Task: estimate the DFT-r2SCAN result for tetragonal Sr2K2NiO2Te2 (space group I4/mmm, #139) (remark: not the ground state).
Answer: V/N 23.6 Å3/atom